Task: estimate the r2SCAN result for the (10-10) facet of Cs3O (P63/mcm) (slab: large).
Answer: ΔE_H* (r2SCAN) -0.04 eV, energy of adsorption of CO (r²SCAN meta-GGA) -0.31 eV and r²SCAN adsorption energy difference ΔE_H − ΔE_CO 0.27 eV

Q: What does r2SCAN+U give for the (110) facet of PbCu2O4 (I41/a)?
A: The surface energy per unit area is 1.24 J/m².

Task: estimate the r2SCAN result for Yb4Al2Sb2Se3 (R-3m).
Answer: formation enthalpy -1.45 eV per atom

Task: estimate the r2SCAN result for Au6Ga2Al (P-62m) (nonmagnetic calculation).
Answer: calculated energy band gap 0.00 eV

Task: estimate the HSE06+D3 result for NaNbO3 (P212121).
Answer: calculated energy band gap 3.79 eV
In experiments on NaNbO3 (Pbcm), the band gap is 3.26 eV.

Q: What does r2SCAN give for the (100) facet of Li2HgAl2S5 (C2221)?
A: The surface energy per unit area is 0.51 J/m².

Task: estimate the PBEsol result for the (001) surface of NaZr2Nb2Ge2O (P4/nmm).
Answer: vacuum work function 1.74 eV

Q: What does r2SCAN give for SrMgTaN3 (Cmcm)?
A: The density is 6.63 g/cc, the formation energy with respect to competing phases is 15 meV atom⁻¹ and the cohesive energy E_c is 5.62 eV per atom.